DFT results

| Crystal | Case | Method | Remark | Result |
|---|---|---|---|---|
| adsorbate-free Pt(111) | one impact of a neutral 4 eV Xe atom, incidence angle 45° from the surface normal, impact parameters 1.84 and 1.91 Å to two top-layer Pt atoms, slab at 0 K, depth measured from the topmost host atom, positive inward | r2SCAN molecular dynamics | one trajectory, not a mean | kinetic energy of the slab (at 142.7 fs) 0.25 eV; kinetic energy of the slab (at 172.7 fs) 0.61 eV; kinetic energy of the slab (at 244.7 fs) 0.46 eV; kinetic energy of the slab (at 316.7 fs) 0.53 eV; kinetic energy of the slab (at 388.7 fs) 0.83 eV; kinetic energy of the slab (at 460.7 fs) 0.45 eV |
| RP-phase Sr₂TiO₄ with 2 Ba_Sr per 4 f.u. | lowest arrangement found, stress-free, space group Pmma, the ideal Ruddlesden-Popper cell's axes a ≤ b | DFT-PBEsol | the same calculation in PBEsol on the r2SCAN+rVV10 structure missed its lab check | optical permittivity along a 5.19; optical permittivity along b 5.19; optical permittivity along c 4.90 |
| amorphous SiO2 with one OH group to six Si (modelled as Si36O75H6) | one CO2 molecule, at one cell's bottleneck, centred 0.7 Å from the nearest atom of the undisturbed glass, closest contact O to H 1.97 Å | PBE0-D3(BJ) on r2SCAN+rVV10 geometries | not checked against measurements; the glass is a bond-switching model; a lower path may be missing | barrier to permeation (highest point of the easiest path through the glass, relative to the free gas) 0.60 eV; barrier to diffusion (highest point of the easiest path through the glass, relative to the lowest site) 0.96 eV |
| gaseous AuMe(PMe3) | name: methyl(trimethylphosphine)gold | ωB97X-D3(BJ) | - | zero-point energy 4.111 eV |
| CH₃C(O)OOH + SiH₃(GeH₃) → CH₃COOH + SiH₂(OH)(GeH₃) (in water) | solutes in molecular (undissociated) form, 1 M in pure water, implicit solvation only | ωB97M-V/SMD//B3LYP-D4 | checked against only a few measurements | Gibbs energy of reaction at 25 °C -410.6 kJ/mol; electronic energy of reaction -419.2 kJ/mol |
| bare Mo(110) slab | F atom (bonded to Mo, and to Mo of the surface; F-Mo 1.96 Å, F-surface Mo 2.23 Å; one of 2 alike) of intact adsorbed MoF6, areal coverage of 0.89 per square nanometer | RPBE ΔSCF on r2SCAN+rVV10 geometries | not checked against measurements; at best metastable, as a reacted form is lower | core-level F 1s binding-energy shift (relative to F bonded to Mo in gaseous MoF6, after adding the adsorbate-free surface's work function) -3.54 eV |
| amorphous form of In₂O₃ | O atom (bonded to 3 In; 2.98 Å from the defect) at an O vacancy holding one H (charge -1; as H on metal; the missing O was bonded to 3 In; nearest metals In at 1.8 Å, In at 1.9 Å, In at 2.2 Å, In at 3.5 Å and In at 3.5 Å) | HSE06 on r2SCAN geometries | such values missed their lab check; a learned potential made the glass; it may ionize in a larger cell; metals trap two of the electrons, and in HSE06 such forms are almost never as stable as charge +1 | quadrupole coupling C_Q of ¹⁷O 5.70 MHz |
| clean Si(001)-(2×1) with a single substitutional As in the top layer, at the nearest equivalent site not directly bonded to the reaction site | reaction SiH4(g) → SiH3* + H* (dissociative adsorption) at the two atoms of one dimer (bare Si and bare Si), lateral cell area of 2.36 nm² | r2SCAN+rVV10 | - | Si-Si distance at the transition state (a bond that the reaction forms) 2.84 Å; H-Si distance at the transition state (a bond that the reaction forms) 1.60 Å; Si-H distance at the transition state (a bond that the reaction breaks) 1.71 Å; lower bound on the transition state's imaginary frequency 178 cm-1 |
| amorphous Al₂O₃ surface with an OH density of 7.2 nm⁻² | HfI4 adsorbed, surface cell area 1.11 nm², p = 10 Pa | transition-state theory on HSE06-D3(BJ)//r2SCAN+rVV10 | not checked against measurements; includes a surface proton's move; one patch of a glass that a learned potential made; the slab has a lower form | log10 of the equilibrium fractional coverage by the intact molecule, ignoring reactions (250 °C) 0.0 |
| gas-phase reaction SbCl₂Br⁻ → SbClBr + Cl⁻ | - | ωB97M-V//ωB97X-D3(BJ) | not checked against measurements | dissociation energy at 0 K 1.66 eV |
| Be-substituted ZnO in the layered hexagonal phase, kept flat, with Be at 41.7% cation-site occupancy | zero external stress, random alloy modelled by one Zn₂₈Be₂₀O₄₈ SQS | r2SCAN+rVV10 | - | volume per cation site 19.67 Å³; c/a ratio 1.565 |
| gas-phase reaction BiCl3 → BiCl2 + Cl | - | CCSD(T)//PBE0-D3(BJ) | not checked against measurements | bond dissociation enthalpy at 298 K 291.1 kJ/mol |